Calculated properties

formula, space group, method, result
triclinic WSe₄Cl, P1̄, r2SCAN+rVV10, nearest neighbours (Se–Se) 2.32 Å; nearest neighbours (W–Se) 2.54 Å; nearest neighbours (Se–Cl) 2.55 Å
hexagonal Ga₂FeTa₆, P6̄2m, r2SCAN meta-GGA, mean Bader basin volume (Ta) 16.4 Å³; mean Bader basin volume (Fe) 15.1 Å³; mean Bader basin volume (Ga) 17.2 Å³
Nd2CuO4-type PdLa₂O₄, -, HSE06+SOC, effective density of valence states at 300 K 1.1e+21 per cm³
monoclinic Bi₂HoLi₃S₆, C2/m, r2SCAN meta-GGA, volume 21.1 Å³ per atom
orthorhombic Zn₅Ni₆Mg, Immm, r2SCAN meta-GGA, field gradient Vzz (Mg) -0.32 ×10²¹ V/m²; field gradient's asymmetry (Mg) 0.18; quadrupole coupling size (Mg) 1.54 MHz; highest NQR line (Mg) 0.458 MHz
YAu4In3, R-3m, r2SCAN meta-GGA, states at the Fermi level per eV per atom of its element (Y 4d) 0.76; states at the Fermi level per eV per atom of its element (Au 5d) 0.080; states at the Fermi level per eV per atom of its element (In 5s) 0.079; states at the Fermi level per eV per atom of its element (In 5p) 0.47
Au4In2SnSb, Fmmm, r2SCAN meta-GGA, states at the Fermi level 0.37 per eV per atom
hexagonal Sn₂NiTa₆, P6̄2m, r2SCAN meta-GGA, "electrons per atom (filled shells, Sn 5p) 3.0; band centre from the Fermi level (filled shells, Sn 5p) -3.82 eV"